First-principles data

| formula | symmetry | functional | V/N [Å3/atom] |
|---|---|---|---|
| cobalt vanadium silicide (Co₂VSi₃) | P-4m2, no. 115 | PET-OMat-S (machine-learned potential) | 13 |